Computed values

crystal; symmetry; method; result
C4ScTaZr2; P2/m, No. 10; r2SCAN meta-GGA; "ε2 at 0.5 eV excluding the intraband (Drude) term 31; ε2 at 0.75 eV excluding the intraband (Drude) term 28; ε2 at 1 eV excluding the intraband (Drude) term 24; ε2 at 1.25 eV excluding the intraband (Drude) term 21; ε2 at 1.5 eV excluding the intraband (Drude) term 18; ε2 at 2 eV excluding the intraband (Drude) term 15"
BaMg5Zn2; Immm, No. 71; r2SCAN meta-GGA; "ε2 at 3 eV excluding the intraband (Drude) term 8.0; ε2 at 5 eV excluding the intraband (Drude) term 1.8"
As3Sc2Y; Immm, No. 71; r2SCAN meta-GGA; "ε2 at 3 eV excluding the intraband (Drude) term 12; ε2 at 5 eV excluding the intraband (Drude) term 7.7"
CrRh2Pd; R-3m; r2SCAN meta-GGA; "ε2 at 3 eV excluding the intraband (Drude) term 17; ε2 at 5 eV excluding the intraband (Drude) term 5.8"
Al2CoCrIr2V2; P-4m2, No. 115; r2SCAN meta-GGA; "ε2 at 0.5 eV excluding the intraband (Drude) term 54; ε2 at 0.75 eV excluding the intraband (Drude) term 28; ε2 at 1 eV excluding the intraband (Drude) term 19; ε2 at 1.25 eV excluding the intraband (Drude) term 16; ε2 at 1.5 eV excluding the intraband (Drude) term 14; ε2 at 2 eV excluding the intraband (Drude) term 20"
VSb2 (vanadium diantimonide); I4/mcm, No. 140; r2SCAN meta-GGA; "ε2 at 3 eV excluding the intraband (Drude) term 27; ε2 at 5 eV excluding the intraband (Drude) term 11"
Ir5V4W; P4/mmm, No. 123; r2SCAN meta-GGA; "ε2 at 3 eV excluding the intraband (Drude) term 28; ε2 at 5 eV excluding the intraband (Drude) term 12"
As3BiLa2Rh4; P-4m2, No. 115; r2SCAN meta-GGA; "ε2 at 0.5 eV excluding the intraband (Drude) term 50; ε2 at 0.75 eV excluding the intraband (Drude) term 36; ε2 at 1 eV excluding the intraband (Drude) term 32; ε2 at 1.25 eV excluding the intraband (Drude) term 32; ε2 at 1.5 eV excluding the intraband (Drude) term 22; ε2 at 2 eV excluding the intraband (Drude) term 15"
TmNiP; P63/mmc; r2SCAN meta-GGA; "ε2 at 3 eV excluding the intraband (Drude) term 6.5; ε2 at 5 eV excluding the intraband (Drude) term 8.9"
Au2GaPd5; I4/mmm, No. 139; r2SCAN meta-GGA; "ε2 at 3 eV excluding the intraband (Drude) term 11; ε2 at 5 eV excluding the intraband (Drude) term 5.2"
La5Pd5Ag2; C2/m; r2SCAN meta-GGA; "ε2 at 0.5 eV excluding the intraband (Drude) term 72; ε2 at 0.75 eV excluding the intraband (Drude) term 42; ε2 at 1 eV excluding the intraband (Drude) term 26; ε2 at 1.25 eV excluding the intraband (Drude) term 20; ε2 at 1.5 eV excluding the intraband (Drude) term 17; ε2 at 2 eV excluding the intraband (Drude) term 14"
Fe3Mg3O8; R-3m, No. 166; r2SCAN+U; "ε2 at 0.5 eV excluding the intraband (Drude) term 7.0; ε2 at 0.75 eV excluding the intraband (Drude) term 0.53; ε2 at 1 eV excluding the intraband (Drude) term 0.60; ε2 at 1.25 eV excluding the intraband (Drude) term 3.4; ε2 at 1.5 eV excluding the intraband (Drude) term 2.4; ε2 at 2 eV excluding the intraband (Drude) term 1.2"
Al12MgSc3; P4/mmm, No. 123; r2SCAN meta-GGA; "ε2 at 3 eV excluding the intraband (Drude) term 19; ε2 at 5 eV excluding the intraband (Drude) term 7.6"
TiNiZn; P-62m; r2SCAN meta-GGA; "ε2 at 3 eV excluding the intraband (Drude) term 16; ε2 at 5 eV excluding the intraband (Drude) term 6.0"
BCoTi; P-62m, No. 189; r2SCAN meta-GGA; "ε2 at 3 eV excluding the intraband (Drude) term 24; ε2 at 5 eV excluding the intraband (Drude) term 9.4"
V2Ni3Pt4; C2/m; r2SCAN meta-GGA; "ε2 at 0.5 eV excluding the intraband (Drude) term 79; ε2 at 0.75 eV excluding the intraband (Drude) term 60; ε2 at 1 eV excluding the intraband (Drude) term 54; ε2 at 1.25 eV excluding the intraband (Drude) term 56; ε2 at 1.5 eV excluding the intraband (Drude) term 52; ε2 at 2 eV excluding the intraband (Drude) term 63"
Ga3NiTi2; Pmm2, No. 25; r2SCAN meta-GGA; "ε2 at 0.5 eV excluding the intraband (Drude) term 48; ε2 at 0.75 eV excluding the intraband (Drude) term 51; ε2 at 1 eV excluding the intraband (Drude) term 41; ε2 at 1.25 eV excluding the intraband (Drude) term 33; ε2 at 1.5 eV excluding the intraband (Drude) term 28; ε2 at 2 eV excluding the intraband (Drude) term 17"
AuNi4Pd; F-43m, No. 216; r2SCAN meta-GGA; "ε2 at 0.5 eV excluding the intraband (Drude) term 97; ε2 at 0.75 eV excluding the intraband (Drude) term 46; ε2 at 1 eV excluding the intraband (Drude) term 38; ε2 at 1.25 eV excluding the intraband (Drude) term 34; ε2 at 1.5 eV excluding the intraband (Drude) term 25; ε2 at 2 eV excluding the intraband (Drude) term 21"
ordered Ta2.5Nb0.5Pt; P-4m2, No. 115; r2SCAN meta-GGA; "ε2 at 3 eV excluding the intraband (Drude) term 17; ε2 at 5 eV excluding the intraband (Drude) term 10"
ZrTe (zirconium monotelluride); P4/nmm, No. 129; r2SCAN+rVV10; "ε2 at 0.5 eV excluding the intraband (Drude) term 58; ε2 at 0.75 eV excluding the intraband (Drude) term 35; ε2 at 1 eV excluding the intraband (Drude) term 19; ε2 at 1.25 eV excluding the intraband (Drude) term 15; ε2 at 1.5 eV excluding the intraband (Drude) term 14; ε2 at 2 eV excluding the intraband (Drude) term 14"
A15 trivanadium silicide; Pm-3n, No. 223; r2SCAN meta-GGA; "ε2 at 3 eV excluding the intraband (Drude) term 22; ε2 at 5 eV excluding the intraband (Drude) term 8.1"
Al4Ba2SnZn3; P-4m2, No. 115; r2SCAN meta-GGA; "ε2 at 3 eV excluding the intraband (Drude) term 16; ε2 at 5 eV excluding the intraband (Drude) term 5.4"
Cu2Sn2Y; P21/m, No. 11; r2SCAN meta-GGA; "ε2 at 3 eV excluding the intraband (Drude) term 14; ε2 at 5 eV excluding the intraband (Drude) term 7.4"
AuGa4Ni5; P4/mmm, No. 123; r2SCAN meta-GGA; "ε2 at 3 eV excluding the intraband (Drude) term 6.8; ε2 at 5 eV excluding the intraband (Drude) term 8.4"
AgCu4Zn2; Immm, No. 71; r2SCAN meta-GGA; "ε2 at 3 eV excluding the intraband (Drude) term 9.2; ε2 at 5 eV excluding the intraband (Drude) term 5.1"
Ca3Cu2Ni2Sb4; P-3m1, No. 164; r2SCAN meta-GGA; "ε2 at 3 eV excluding the intraband (Drude) term 12; ε2 at 5 eV excluding the intraband (Drude) term 7.3"
Ba2Pt; P42/mnm, No. 136; r2SCAN meta-GGA; "ε2 at 0.5 eV excluding the intraband (Drude) term 13; ε2 at 0.75 eV excluding the intraband (Drude) term 27; ε2 at 1 eV excluding the intraband (Drude) term 23; ε2 at 1.25 eV excluding the intraband (Drude) term 21; ε2 at 1.5 eV excluding the intraband (Drude) term 16; ε2 at 2 eV excluding the intraband (Drude) term 7.7"
Pd6PtTi; P4/mmm, No. 123; r2SCAN meta-GGA; "ε2 at 3 eV excluding the intraband (Drude) term 16; ε2 at 5 eV excluding the intraband (Drude) term 5.1"
AgPt3Ti8; P4/mmm, No. 123; r2SCAN meta-GGA; "ε2 at 0.5 eV excluding the intraband (Drude) term 49; ε2 at 0.75 eV excluding the intraband (Drude) term 44; ε2 at 1 eV excluding the intraband (Drude) term 37; ε2 at 1.25 eV excluding the intraband (Drude) term 37; ε2 at 1.5 eV excluding the intraband (Drude) term 33; ε2 at 2 eV excluding the intraband (Drude) term 30"
Mo5Ta; Cmmm, No. 65; r2SCAN meta-GGA; "ε2 at 0.5 eV excluding the intraband (Drude) term 53; ε2 at 0.75 eV excluding the intraband (Drude) term 27; ε2 at 1 eV excluding the intraband (Drude) term 29; ε2 at 1.25 eV excluding the intraband (Drude) term 33; ε2 at 1.5 eV excluding the intraband (Drude) term 33; ε2 at 2 eV excluding the intraband (Drude) term 28"
Ba3Ir2O9Zr; P63/mmc, No. 194; r2SCAN meta-GGA; "ε2 at 0.5 eV excluding the intraband (Drude) term 1.0; ε2 at 0.75 eV excluding the intraband (Drude) term 2.1; ε2 at 1 eV excluding the intraband (Drude) term 4.1; ε2 at 1.25 eV excluding the intraband (Drude) term 3.4; ε2 at 1.5 eV excluding the intraband (Drude) term 1.6; ε2 at 2 eV excluding the intraband (Drude) term 3.4"
Ti3CSb; Cmcm; r2SCAN meta-GGA; "ε2 at 0.5 eV excluding the intraband (Drude) term 54; ε2 at 0.75 eV excluding the intraband (Drude) term 43; ε2 at 1 eV excluding the intraband (Drude) term 32; ε2 at 1.25 eV excluding the intraband (Drude) term 27; ε2 at 1.5 eV excluding the intraband (Drude) term 21; ε2 at 2 eV excluding the intraband (Drude) term 15"